compound; symmetry; method; cell length a [Å]; unit cell dimension b [Å]; lattice parameter c [Å]
FeCoB; Fmmm; DFT (PBEsol); 4.130; 6.944; 7.128